formula & symmetry & case & theory & remark & upper cutoff frequency for 50% of the cumulative phonon thermal conductivity [THz] & Λ_ph at 50% cumulative κ_ph [nm] \\
\hline
4H-SiC & P63mc & Er on C's site, 4H polytype, quasi-cubic (k) C site, charge +3, Er relaxed off the site, like an interstitial beside a vacancy, no free-carrier scattering, 1e20 defects/cm³, 300 K, relaxation-time approximation & PBEsol (partly with r²SCAN force constants) + T-matrix and Boltzmann transport & the same calculation in r2SCAN missed its lab check on dopants that give free carriers; the defect's scattering is probably a little low; from a small supercell, whose images affect the defect strongly; sensitive to a small gap between the defect's levels & 2.3 & 190 \\